Calculated properties

Task: estimate the r2SCAN+D3(BJ)-ATM result for BeHgS₂ (Cm, #8).
Answer: one-third of the trace of the high-frequency dielectric tensor 6.718 and directionally averaged long-wavelength refractive index 2.592

Task: estimate the DFT-PBEsol result for NbAg₂ (P6/mmm, #191) (at 12 GPa).
Answer: average volume per atom 15.6 Å^3/atom